First-principles data

- magnesium selenide (MgSe) (Cmcm, No. 63), (001) surface: r2SCAN surface formation energy 0.35 J m⁻²
- Cd2O(O2) (P2_1/c, No. 14): HSE06 computed smallest direct band-gap energy E_g,dir 2.03 eV
- CaMgAl2Si2N6 (P21), (201) surface: r2SCAN surface formation energy 1.98 J m⁻²
- Sc4C3 (I-43d, No. 220): HSE06 computed band gap E_g 1.03 eV
- ordered PbZr0.4Ti0.6O3 (Pmm2, No. 25), Tl substitutional on Pb (TlPb): r2SCAN, against HSE06's band edges donor ionization energy 2.76 eV, deepest defect energy level (above the VBM or below the CBM, whichever is closer) 0.59 eV, acceptor ionisation energy (E_A − E_V) 0.59 eV, classical carrier capture barrier ΔE_b 0.94 eV
- C15 HfW2 (Fd-3m, No. 227), (211) surface: r2SCAN work function φ 4.03 eV
- CuSb (P6_3/mmc, No. 194), (10-10) surface: r2SCAN work function φ 4.47 eV
- LiCuO2 (P2_1/c, No. 14): r2SCAN+U+rVV10 density 4.85 g/cc, energy above the lowest-energy combination of other phases -40 meV per atom
- Ti3Te2O12 (P312, No. 149): DD-r2SCANH with spin-orbit coupling excess of the smallest direct bandgap over the fundamental bandgap at the DD-r2SCANH level 0.02 eV
- MgPtSc8Te8 (R-3, No. 148): r2SCAN modulus of elasticity in shear 34 GPa, tensile modulus 84 GPa
- YHf2Re6 (I41/amd), (110) surface: r2SCAN surface formation energy 2.89 J m⁻²
- Ag4Bi2O5 (Pnna): HSE06 magnetization M 0.00 μ_B/atom